First-principles data

We ran r2SCAN+rVV10 on a surface O atom (bonded to H and Al, and to S of the adsorbate; 0.5 Å below the adsorbate-free surface's top heavy atom) beside adsorbed atomic S on am-Al2O3 with a surface OH concentration of 7.2 per nm² (at a coverage of 0.90/nm²) (remark: one small patch, and a learned potential made the glass; the surface is metastable, as it has a lower form; at best metastable, as a reacted form is lower) and found that its bonded O–H distance is 0.96 Å, its bonded O–Al distance is 1.94 Å and its O–S bond length to the adsorbate is 1.81 Å.